{"formula": "O vacancy with added F near the amorphous HfO₂/amorphous SiO₂ interface (model 2)", "case": "d_int = 0.3 Å (in a-HfO₂, from interface #1)", "xc": "hybrid DFT (HSE06)", "remark": "one site in one model; a lower structure may be missing; not checked against measurements", "binding energy (positive if bound) relative to interstitial F 5.5 Å into the amorphous SiO₂, Fermi level at the VBM of amorphous HfO₂ [eV]": 1.77, "fluorine binding energy with respect to interstitial F 5.5 Å into amorphous SiO₂ (positive = bound), Fermi level in the middle of the amorphous HfO₂ band gap [eV]": 3.02}